## a-In–Ga–Zn–O with cation ratio In:Ga:Zn = 1:2:1, Ga atom (bonded to 5 O; 3.53 Å from the defect) at interstitial H (charge -1; as H on metal; nearest metals In at 1.8 Å, Ga at 2.2 Å, Ga at 2.7 Å, Zn at 3.1 Å and In at 3.1 Å)
DFT (r2SCAN) results
remark: such values missed their lab check; a learned potential made the glass; usually not the lowest form at this charge
nuclear quadrupole coupling constant C_Q of ⁷¹Ga: 12.7 MHz
η_Q: 0.78